Q: What does B2GP-PLYP-D3(BJ)//ωB97X-D3(BJ) give for the gas-phase dissociative ionization e⁻ + BCl(NEt2) → B(NEt2) + Cl⁺ + 2 e⁻ (remark: not checked against measurements)?
A: The thermochemical threshold energy at 0 K is 16.68 eV.

Task: estimate the HSE06 ΔSCF result for an O atom (bonded to 1 Si at 1.63 Å, 1 Hf at 2.17 Å and 1 Zr at 2.21 Å; 0.5 Å into the amorphous SiO2 from the SiO2/Hf0.5Zr0.5O2 interface nearest the channel's upper face) in a stack of Hf0.5Zr0.5O2/SiO2 on Si(001) (remark: atoms' shifts narrowly missed their lab check; one small model of the interface).
Answer: core-level O 1s binding-energy shift (relative to the mean line inside the amorphous SiO2 on the channel's upper face) -0.61 eV

Q: What does r2SCAN+rVV10 give for one Cd atom on free-standing monolayer 1H-WS2 with one S vacancy in the upper face (remark: this method missed its lab check)?
A: The binding energy (at its deepest site, against the free atom, positive if bound) is 0.33 eV, the energy relative to the free atom (at the transition state for passing through) is 6.51 eV, the energy relative to bulk Cd (at its deepest site) is 1.00 eV, the energy relative to bulk Cd (at the transition state for passing through) is 7.84 eV, the energy relative to an adatom on the pristine sheet (at its deepest site) is -0.11 eV and the energy relative to an adatom on the pristine sheet (at the transition state for passing through) is 6.73 eV.

Q: What does PBE0-D3(BJ)//ωB97X-D3(BJ) give for the gas-phase reaction HfI4 + Si(NH2)(OSiH3)3 → Hf(NH2)I3 + SiI(OSiH3)3 (second reactant: a molecular model of an amino group on oxide; surface modeled: silicon oxynitride) (remark: not checked against measurements; the pair has a much lower bound form, so the molecule may stay on the site instead)?
A: The reaction enthalpy at 298 K is 49.6 kJ/mol.

Task: estimate the PBE0-D3(BJ) result for the gas-phase reaction IrHF4 → IrF3 + HF (remark: spin-orbit coupling is treated only roughly; a ground state's spin is unsure).
Answer: magnitude of the transition state's imaginary frequency 1088 cm-1, Ir-H distance in the transition state (breaking bond) 1.614 Å, Ir-F distance in the transition state (breaking bond) 1.992 Å and F-H distance in the transition state (forming bond) 1.360 Å

Task: estimate the transition-state theory on rev-vdW-DF2//r2SCAN+rVV10 result for the reaction Ru(EtCp)2 → C14H17Ru* + H* (by C-H scission; Ru(EtCp)2 = bis(ethylcyclopentadienyl)ruthenium) at a full inhibitor layer of pentanenitrile (bound by BuCN → C5H8N* + ½ H2; 2.5 per nm²), less one molecule per cell, on clean ruthenium (0001) surface (at a gas pressure of 10 Pa, in a 1.57 nm² simulation cell) (remark: not checked against measurements; with estimated vibrations).
Answer: Arrhenius activation energy of the reaction from the adsorbed state (250 °C) 0.91 eV, log10 of the rate constant of the reaction from the adsorbed state in s⁻¹ (250 °C) 4.3, log10 of the reverse rate constant in s⁻¹ (250 °C) 5.6 and log10 of the reaction probability per collision (250 °C) -4.4

Task: estimate the one-shot HSE06 on r2SCAN+rVV10 orbitals and geometries result for a t-HfO<sub>2</sub> (110) slab in vacuum (P42/nmc, 6 cation layers) (top and bottom surfaces each with 3 H<sub>2</sub>O added per 26 Å², Miller indices of the 3.6 × 3.6 × 5.2 Å cell) (remark: this method missed its lab check; some molecules are loosely bound and turn easily; sensitive to the arrangement of H; the k-mesh can miss a band edge).
Answer: ionisation energy (from the bulk band edge, mean of both faces) 6.78 eV

Q: What does r2SCAN-D4//ωB97X-D3(BJ) give for the gas-phase dissociative electron attachment e⁻ + SeMe(SMe) → SeMe⁻ + SMe (remark: not checked against measurements)?
A: The thermochemical threshold energy at 0 K is 0.68 eV.

Task: estimate the HSE06 (partly with r2SCAN force constants) + T-matrix and Boltzmann transport result for Li in an interstitial position in β-Ga<sub>2</sub>O<sub>3</sub> (No. 12) (+1 charge state, 1 × 10²⁰ defects per cm³, excluding phonon scattering by free carriers) (remark: the same calculation in r2SCAN missed its lab check on dopants that give free carriers; the defect's scattering is probably a little low).
Answer: mean phonon-defect scattering rate (1.5 THz) 1.3 ns⁻¹, mean phonon-defect scattering rate (2 THz) 8.6 ns⁻¹, mean phonon-defect scattering rate (3 THz) 58 ns⁻¹, mean phonon-defect scattering rate (4 THz) 61 ns⁻¹ and mean phonon-defect scattering rate (6 THz) 68 ns⁻¹

Task: estimate the PBE0-D3(BJ)//ωB97X-D3(BJ) result for the gas-phase ion-pair formation e⁻ + GeCl2(NEt2) → GeCl2⁻ + NEt2⁺ (rearranged) + e⁻ (remark: not checked against measurements).
Answer: thermochemical threshold energy at 0 K 4.92 eV

Q: What does HSE06 on r2SCAN geometries give for a Ga atom (bonded to 5 O; 3.33 Å from the defect) at an O vacancy holding one H (charge +1; as H on metal; the missing O was bonded to 2 In and 1 Ga; nearest metals In at 1.9 Å, In at 2.1 Å, Ga at 2.6 Å, Ga at 3.1 Å and Ga at 3.3 Å) in a-In-Ga-O (cation ratio In:Ga = 2:1) (remark: such values missed their lab check; a learned potential made the glass)?
A: The quadrupole coupling C_Q of ⁷¹Ga is -24.5 MHz.

Q: What does transition-state theory on r2SCAN+rVV10 give for the reaction O-H* + GeCl4 → O-GeCl3* + HCl on methylated a-SiO<sub>2</sub> slab modeling SiOCH, bearing 2.8 Si-CH<sub>3</sub> groups and 1.4 OH groups per nm² (at a gas pressure of 10 Pa, in a 1.45 nm² simulation cell) (remark: this method missed its lab check on sticking probabilities; one patch of a glass that a learned potential made; the slab may have a lower form)?
A: The Arrhenius activation energy of the reaction from the adsorbed state (250 °C) is 0.97 eV, the log10 of the prefactor of the reaction from the adsorbed state in s⁻¹ (250 °C) is 11.3, the log10 of the rate constant of the reaction from the adsorbed state in s⁻¹ (250 °C) is 2.0, the log10 of the reverse rate constant in s⁻¹ (250 °C) is 3.2 and the log10 of the reaction probability per collision (250 °C) is -10.3.

Q: What does ωB97X-D3(BJ) give for the gas-phase abstraction Co(acac)2 + H → Co(CH3C(O)CHC(CH2)O)(acac) + H2 (acac: acetylacetonate)?
A: The reaction entropy at 298 K and 1 bar is 19.8 J/(mol K) and the zero-point contribution to the reaction enthalpy is -8.4 kJ/mol.

Q: What does r²SCAN give for an O atom (bonded to 2 Ga and 2 Zn; 2.40 Å from the defect) at an O vacancy holding one H (charge +1; as H on metal; the missing O was bonded to 3 Ga; nearest metals Ga at 1.8 Å, Ga at 2.0 Å, Ga at 2.2 Å, Ga at 3.1 Å and Zn at 3.1 Å) in amorphous In-Ga-Zn oxide (In:Ga:Zn = 1:4:1) (remark: such values missed their lab check; a learned potential made the glass)?
A: The quadrupole coupling C_Q of ¹⁷O is 3.91 MHz and the field-gradient asymmetry η is 0.58.

Q: What does RPBE//r2SCAN+rVV10 give for the reaction O(g) → O(surface) on initially bare Al(111), after adsorbing 7.3 O per nm² (0.83 nm² cell) (remark: r2SCAN+rVV10 missed its lab check)?
A: The mean reaction energy (from zero up to this coverage) is -7.01 eV.

Task: estimate the r²SCAN result for interstitial Al in amorphous Na<sub>2</sub>Si<sub>2</sub>O<sub>5</sub> (defect charge +3, ensemble average over cells) (remark: a learned potential made the glass).
Answer: Bader charge of Al (at the start of migration) 2.59 e, net spin moment (at the start of migration) 0 μB, distance from Al to its nearest atom (at the start of migration) 1.73 Å and strain energy of the glass (at the start of migration) 7.91 eV